DFT results

Formula, System, Method, Remark, Result
amorphous In-Ga-Zn oxide (In:Ga:Zn = 2:1:3), "In atom (neighbours O at 2.08, 2.09, 2.15, 2.20 and 2.32 Å; nearest metal Zn at 2.99 Å; 4.6 Å from the defect) at an O vacancy (charge +1; the missing O was bonded to 2 In and 2 Zn; nearest metals In at 1.8 Å, Zn at 1.8 Å, Zn at 2.4 Å, In at 2.4 Å and Zn at 3.7 Å)", LAK on r²SCAN geometries, not checked against measurements; a learned potential made the glass; it may ionize in a larger cell; the isotropic part lacks core polarization; this form is never the stable one in HSE06, isotropic hyperfine parameter a for In-115 130 MHz; smallest-magnitude eigenvalue of the In-115 hyperfine matrix 127 MHz; ¹¹⁵In hyperfine interaction along the principal axis of second-strongest coupling 128 MHz; principal value of A(¹¹⁵In) with the largest magnitude 135 MHz
amorphous InGaZnO4, "O atom (bonded to 2 In and 2 Zn; 3.31 Å from the defect) at an O vacancy holding two H (charge +2; as one H on metal and a hydroxyl; the missing O was bonded to 1 In, 1 Ga and 1 Zn; nearest metals Ga at 1.8 Å, In at 2.4 Å, Zn at 2.5 Å, Zn at 3.0 Å and Ga at 3.6 Å)", HSE06 on r²SCAN geometries, such values missed their lab check; a learned potential made the glass, ¹⁷O C_Q 2.34 MHz